LC-ωPBE-D3(BJ)/SMD//B3LYP-D4 with no outer waters gives the aqueous half-reaction [WO2Cl(OH)(H2O)2] + H⁺ + e⁻ ⇌ [WOCl(OH)2(H2O)2] (remark: the same calculation in ωB97M-V/SMD missed its lab check; the method's mean absolute error on like measurements is 0.44 V) a standard half-cell reduction potential versus SHE of -0.12 V.